DFT results

According to PBEsol at r²SCAN's lattice, a defect pair of a nitrogen-site vacancy and a carbon-for-nitrogen substitution in zinc-blende BN (charge +2, Cs symmetry) has a smallest bond length r(C–B) at the defect centre of 1.482 Å.